Compound	Case	Theory	Remark	Result
bare CoSi2(111), ending in a Si-Co-Si trilayer	HfCl4 adsorbed on a full inhibitor layer of aniline (bound by aniline → C6H6N* + H*; 3.6 per nm²), 1.10 nm² cell, gas at 10 Pa	transition-state theory on optB88-vdW//r2SCAN+rVV10	not checked against measurements; with estimated vibrations	log10 of the equilibrium site occupancy (fraction of sites) by the intact molecule at 250 °C, neglecting reactions -6.9
amorphous Al2O3 with 7.2 OH per nm²	reaction SiMe2(NMe2)2 → SiMe2(NMe2)* + NMe2* (with one of the surface's OH pulled off it and onto the Si in the product's settled form, so that the unit has no bond to the surface; SiMe2(NMe2)2 = bis(dimethylamino)dimethylsilane), 1.11 nm² cell	r2SCAN+rVV10	this method missed its lab check on barriers; one patch of a glass that a learned potential made; other bonds change too; the saddle covers only part of the step; the slab has a lower form	ΔE‡ (from the adsorbed state) 1.68 eV; E_TS relative to the separated reactants 0.27 eV
dimerized Si(100)-(2×1) slab bearing one NH2 per dimer along one side of the row and one H per dimer along the other	MoO2Cl2 adsorbed on a full inhibitor layer of butanethiol (bound by BuSH + NH2* → C4H9S* + NH3; 3.4 per nm²), 1.18 nm² cell	transition-state theory on optB88-vdW//r2SCAN+rVV10	not checked against measurements; with estimated vibrations	base-10 logarithm of the rate constant for desorption of the intact molecule in s⁻¹ at 250 °C 12.9
SiOCH model surface of methylated a-SiO2 (2.8 Si-CH3/nm², 1.4 OH/nm²)	reaction [C7H17NO2Si]H* + Ru(EtCp)2 → [C7H17NO2Si]Ru(EtCp)* + EtCpH (Ru(EtCp)2 = bis(ethylcyclopentadienyl)ruthenium) at a full inhibitor layer of (3-aminopropyl)triethoxysilane (bound by APTES + H* → SiC7H18NO2* + C2H6O; 0.7 per nm²), 1.45 nm² cell, gas at 10 Pa	transition-state theory on rev-vdW-DF2//r2SCAN+rVV10	not checked against measurements; an unconfirmed saddle; one patch of a glass that a learned potential made; the slab may have a lower form; with estimated vibrations	activation energy for reaction out of the adsorbed state from the Arrhenius equation at 250 °C 1.98 eV; log10 of the rate constant from the adsorbed state in s⁻¹ at 250 °C -5.9; base-10 logarithm of the reactive sticking coefficient, 250 °C -20.5
pristine Ru(0001)	reaction Ru(tmm)(CO)3 → Ru(tmm)(CO)2* + CO* (Ru(tmm)(CO)3 = tricarbonyl(trimethylenemethane)ruthenium) at a full inhibitor layer of butyltrihydroxysilane (bound by Si(nBu)(OH)3 → SiC4H11O3* + ½ H2; 5.1 per nm²), 1.57 nm² cell, gas at 10 Pa	transition-state theory on rev-vdW-DF2//r2SCAN+rVV10	not checked against measurements; a structure isn't fully relaxed; from a constrained structure, not a true saddle; the final products' energy is unknown; the inhibitors move aside, over an unknown barrier; with estimated vibrations	log10(net TOF / s⁻¹) at 150 °C, without competing reactions -67.9; log10(net TOF / s⁻¹) at 250 °C, without competing reactions -55.2; log10(net TOF / s⁻¹) at 350 °C, without competing reactions -46.5
clean (100) surface of TiN	reaction [C2H6N]* + Ru(acac)2(CO)2 → [C2H6N]Ru(acac)2(CO)* + CO (Ru(acac)2(CO)2 = bis(acetylacetonato)dicarbonylruthenium) at a full inhibitor layer of bis(dimethylamino)dimethylsilane (bound by SiMe2(NMe2)2 → SiC4H12N* + C2H6N*; 1.1 per nm²), 1.78 nm² cell	optB88-vdW//r2SCAN+rVV10	not checked against measurements	overall reaction energy, separated reactants to separated products 1.16 eV
amorphous Si3N4 surface with 4.3 NH2 nm⁻² and 4.3 NH nm⁻²	reaction C4H7O2* + H2O → nPrCOOH + OH* at a full inhibitor layer of butanoic acid (bound by nPrCOOH + NH2* → C4H7O2* + NH3; 4.3 per nm²), 1.16 nm² cell	r2SCAN+rVV10	this method missed its lab check on layers' densities and losses; its edge-sharing tetrahedra may be unusually reactive; one patch of a glass that a learned potential made; the slab has a lower form	reaction energy before product desorption, relative to the separated reactants -0.47 eV; overall reaction energy, separated reactants to separated products 0.15 eV; by-product desorption energy 0.61 eV
bare WC(0001), ending in W	reaction Ru(tmm)(CO)3 → C7H5O3Ru* + H* (by C-H scission; Ru(tmm)(CO)3 = tricarbonyl(trimethylenemethane)ruthenium) at a full inhibitor layer of aniline (bound by aniline → C6H6N* + ½ H2; 3.4 per nm²), less one molecule per cell,, 0.88 nm² cell, gas at 10 Pa	transition-state theory on r2SCAN+rVV10	not checked against measurements; the layer has a lower form; with estimated vibrations	activation energy for reaction out of the adsorbed state from the Arrhenius equation at 250 °C 0.31 eV; base-10 logarithm of the Arrhenius A factor for reaction from the adsorbed precursor state in s⁻¹ at 250 °C 13.4; log10 of the rate constant from the adsorbed state in s⁻¹ at 250 °C 10.4; decadic logarithm of the reverse reaction rate constant, k in s⁻¹, at 250 °C 2.0; base-10 logarithm of the reactive sticking coefficient, 250 °C 0.0